orthorhombic Na2PbPBr (Cmmm, #65) was studied in PBE (remark: doubtful), where its near-Fermi-level density of states (DOS, window half-width ≈ 0.2 eV) equals 0.191 states/eV per atom.

monoclinic ordered InSe0.75S0.25 (Cm, #8) was studied in r2SCAN+D3(BJ), where its hole effective mass (harmonic mean over directions) equals 0.263 m₀.

Within LDA, monoclinic LaLuNb2O8 (C2, #5) is found to have an avg. NN distance at the Lu site (8 neighbors) of 2.314 Å.

tetragonal Cu4GaNbO8 (I-4m2, #119) was studied in r2SCAN, where its magnetization M equals 0.29 μB/atom.

tetragonal LaLuAl2O6 (I-42m, #121) (+3% (001) biaxial strain, out-of-plane dimension fixed) was studied in PBEsol, where its calculated minimum direct energy gap equals 3.914 eV.

Experiment gives ZnSe (F-43m) a Poisson's ratio of 0.28 (sphalerite, CVD material), a longitudinal speed of sound of 4.37 km/s, a transverse speed of sound of 2.46 km/s and a Debye temperature of 271 K (calorimetric, extrapolated to 0 K). ZnSe was studied in PBEsol, where its ν_H equals 0.311, its longitudinal wave velocity of the polycrystalline aggregate equals 4.406 km/s, its transverse acoustic velocity v_T in polycrystalline form equals 2.309 km/s and its θ_D from elastic constants equals 273.1 K.

cubic LiMg2Pt (Fm-3m, #225) (under biaxial strain of +2% in the (111) plane) was studied in PBE, where its mean atomic volume equals 17.1 Å3/atom.

Experiment gives Mn3GaN (Pm-3m) an ordered moment of 2.34 μB (cubic, for Mn, 4.2 K). cubic Mn3GaN (Pm-3m, #221) was studied in LDA, where its near-Fermi-level density of states (DOS, window half-width ≈ 0.2 eV) equals 0.708 states/eV per atom, its degree of spin polarisation around E_F equals -11.78 % and its largest on-site spin moment equals 0.868 Bohr magnetons.